IrWO5 (space group Amm2), +0.8% biaxial strain in the (001) plane by rSCAN → cell volume per atom 13.3 Å^3/atom
NiAs-type BiRh by PBEsol → mean density of states in a window of roughly ±0.2 eV centred on E$_F$ 0.646 states/eV per atom, ⟨v$_F$⟩ 6.053 10⁵ m/s
wurtzite copper monochloride (space group P6$_3$mc, hexagonal) by CHGNet 0.3.0 (machine-learned potential) → G$_{Hill}$ 12.21 GPa, Young's modulus E in the Hill approximation 34.21 GPa, stiffness matrix element C11 79.61 GPa, stiffness matrix element C12 52.76 GPa, stiffness matrix element C13 42.98 GPa, stiffness matrix element C33 81.73 GPa; vs lab value: CuCl (F-43m): shear modulus = 8.9 GPa, Young's modulus = 24.8 GPa
As2Sb2S3Te3 (space group C2/m) by HSE06 → calculated VBM–CBM gap 0.51 eV
ordered Sc$_{0.8}$Al$_{0.2}$N (space group R$\bar{3}$m, rhombohedral) by MACE-MPA-0 (machine-learned potential) → G$_{Hill}$ 150.7 GPa, Young's modulus E in the Hill approximation 364.4 GPa, stiffness matrix element C11 423.9 GPa, stiffness matrix element C12 117.3 GPa, stiffness matrix element C13 84.64 GPa, stiffness matrix element C33 457.6 GPa
lead(II) metasilicate (space group Pm$\bar{3}$m, cubic) by LDA → ρ 9.438 g/cc, mean nearest-neighbour distance 1.992 Å, cell length a 3.680 Å, average distance from the Si site to its 6 nearest neighbors 1.840 Å; vs lab value: PbSiO3 (monoclinic, P2/c): density = 6.49 g/cm³ (293 K)
RbGa3 (space group I-4m2), +2.4% biaxial strain in the (100) plane, other dimensions held by HSE06@PBE (remark: doubtful: the step to a band edge, which was taken from another method's bands, may not hold here) → calculated VBM–CBM gap 0.27 eV
Ti$_4$Pt$_3$NiGe$_4$ (space group R3m, rhombohedral), (0001) in-plane biaxial strain of +1.5% by PET-OMat-S (machine-learned potential) → strain energy E$_s$ 6.654 meV per atom, mean in-plane stress (negative in compression) 4.020 GPa